Simulation summary

Formula, Space group, Case, Theory, Remark, Result
tetragonal CdHg2Te3 (cadmium mercury telluride), "I-4m2, No. 119", "(100) facet, 4.6 Å slab", r²SCAN, -, surface energy 0.15 J/m²
tetragonal LiCuGa2Se4 (lithium copper gallium selenide), "I-42m, No. 121", -, PBEsol+D3, -, bulk modulus 56 GPa
trigonal intermetallic BaLaPd2Ga2, "P-3m1, No. 164", "Au-on-Pd substitution, sublattice concentration 1/8", r²SCAN, doubtful, substitution energy -0.04 eV
cubic intermetallic Sr2PdAg, "Fm-3m, No. 225", "(110) facet, 13.2 Å slab", HSE, -, work function 2.52 eV